Formula, Space group, expt., Method, Electronic part of the relative permittivity at the r²SCAN level
Lu4MgAl6O16, "C2/m, #12", -, DFT (r2SCAN), 3.19
NaBiSe2, "R-3m, #166", -, DFT (r2SCAN), 9.29
BaGeO3, "P2_12_12_1, #19", -, DFT (r2SCAN), 3.07
Ba2BiV2O7(PO4), "P2_1/c, #14", -, DFT (r2SCAN), 3.78
Cu2Cd2Zn5GeS10, "Pmm2, #25", -, DFT (r2SCAN), 7.99
Cu12SnSi5O18, "P1, #1", -, DFT (r2SCAN), 4.11
SrYScO4, "Pnma, #62", -, DFT (r2SCAN), 4.03
cubic Rb3Sb, "Fm-3m, #225", -, DFT (r2SCAN), 5.89
Li4Cd2P2Se, P-3m1, -, DFT (r2SCAN), 6.88
cubic Dy2O3, -, "Dy2O3 (Ia-3): electronic permittivity = 3.42 (optical region, evaporated thin film)", DFT (r2SCAN), 3.80
LuAcSe3, "Pnma, #62", -, DFT (r2SCAN), 6.74
InAl2Sb3, Cmc21, -, DFT (r2SCAN), 11.08